[r2SCAN] Ra2ScPaO6 (Fm-3m): highest NQR line (O) = 0.155 MHz
[r2SCAN] Ra2EuWO6 (Fm-3m): highest NQR line (O) = 0.015 MHz
[r2SCAN+rVV10] Cs2SrPbCl6 (Fm-3m): highest NQR line (Cl) = 4.10 MHz
[r2SCAN] YMgGa (P63/mmc): highest NQR line (Ga) = 6.75 MHz
[r2SCAN+U+rVV10] Cs2KMoCl6 (Fm-3m): highest NQR line (Cl) = 9.68 MHz
[r2SCAN+U] NaLiCrCl6 (P312): highest NQR line (Cl) = 11.3 MHz
[r2SCAN+rVV10] Cs2NaCmI6 (Fm-3m): highest NQR line (I) = 56.2 MHz
[r2SCAN+U] Cs2LiCeBr6 elpasolite: highest NQR line (Br) = 27.2 MHz
[r2SCAN] Ba2GaNbO6 (Fm-3m): highest NQR line (O) = 0.859 MHz
[r2SCAN+rVV10] Fr2TlYI6 (Fm-3m): highest NQR line (I) = 80.5 MHz
[r2SCAN+rVV10] LiY(BH4)4 (P-42m): highest NQR line (B) = 0.398 MHz
[r2SCAN] NaIrCdH6 (F-43m): highest NQR line (H) = 0.063 MHz